Simulation summary

According to DD-PBE0 on HSE06 geometries, Se on O's site in monoclinic ZrO2 in P21/c (charge -1, spin 1/2, on the O site with 3 Zr at a mean 2.09 Å, about C1 symmetry, nucleus: Zr with 7 O at 2.06 to 2.31 Å, 5.59 Å from the atom with the most spin) (remark: hardly checked against measurements for such a metal; much of the isotropic part may be the PAW potential's error; the isotropic part is numerically unsure by about 3 MHz; the orbital term is left out, and may be large; the isotropic part lacks core polarization) has an a_iso(⁹¹Zr) of -4.88 MHz.